Simulation summary

According to r²SCAN+rVV10, the band of the torsion of CH3 bonded to N (mixed with the rock of CH3 bonded to N; one mode per cell) at the reacting site before the step O-H* + O-Hf(C5H5)(NMe2)2* → (O)2Hf(C5H5)(NMe2)* + HNMe2 (earlier: HfCp(NMe2)3 binds at O-H and loses NMe2 as HNMe2) on amorphous SiO2 with 4.1 OH per nm² (1.5 nm² cell) (remark: one small patch, and a learned potential made the glass) has a relative weight of the specified vibration in the band of 51 %.